compound & symmetry & functional & result \\
\hline
monoclinic Ba$_2$Ag$_6$AuZn & C2/m, No. 12 & r2SCAN & main component V$_{zz}$ of the EFG tensor at Au -29.4 ×10²¹ V/m²; EFG asymmetry parameter η at the Au site 0.23 \\
monoclinic PtAg$_4$Au & C2/m, No. 12 & r2SCAN & main component V$_{zz}$ of the EFG tensor at Pt -3.69 ×10²¹ V/m²; EFG asymmetry parameter η at the Pt site 0.08; main component V$_{zz}$ of the EFG tensor at Au -13.4 ×10²¹ V/m²; EFG asymmetry parameter η at the Au site 0.13; magnitude of C$_Q$(Au) 177 MHz; highest zero-field quadrupole resonance frequency of the Au nuclei 88.7 MHz \\
orthorhombic Yb$_2$PtGe$_6$ & Amm2, No. 38 & r2SCAN & main component V$_{zz}$ of the EFG tensor at Pt -12.2 ×10²¹ V/m²; EFG asymmetry parameter η at the Pt site 0.67 \\
Sc2FeAu & P4/mmm & r2SCAN & main component V$_{zz}$ of the EFG tensor at Fe 0.43 ×10²¹ V/m² \\
tetragonal MgIr$_2$Sn & P4/mmm, No. 123 & r2SCAN & main component V$_{zz}$ of the EFG tensor at Ir 17.6 ×10²¹ V/m²; EFG asymmetry parameter η at the Ir site 0.54 \\
tetragonal BaScAu & P4/nmm, No. 129 & r2SCAN & main component V$_{zz}$ of the EFG tensor at Au -3.72 ×10²¹ V/m²; EFG asymmetry parameter η at the Au site 0.00; magnitude of C$_Q$(Au) 49.2 MHz; highest zero-field quadrupole resonance frequency of the Au nuclei 24.6 MHz \\
orthorhombic Mg$_6$AuGa$_2$ & Immm, No. 71 & r2SCAN & main component V$_{zz}$ of the EFG tensor at Au 5.45 ×10²¹ V/m²; EFG asymmetry parameter η at the Au site 0.30; magnitude of C$_Q$(Au) 72.1 MHz; highest zero-field quadrupole resonance frequency of the Au nuclei 36.6 MHz \\
orthorhombic PdCu$_2$Au & Pmmn, No. 59 & r2SCAN & main component V$_{zz}$ of the EFG tensor at Au -5.11 ×10²¹ V/m²; EFG asymmetry parameter η at the Au site 0.19 \\